{"compound": "SiClF/HfSi(210) (Si termination, lattice parameters b < c < a)", "method": "rev-vdW-DF2", "remark": "this method missed its lab check", "formation energy referenced to gas-phase HF, SiH4, HCl and H2 [eV]": -2.93}
{"compound": "CH3O on F/Rh(111) at an F precoverage of 11.9 atoms/nm²", "system": "1.01 nm² cell", "method": "optB88-vdW//rev-vdW-DF2", "remark": "the same calculation in rev-vdW-DF2 missed its lab check on clean surfaces", "formation energy relative to CH4(g), H2O(g) and H2(g) [eV]": 0.87, "ΔΔE_ads vs. clean surface (positive = weaker binding) [eV]": 0.11}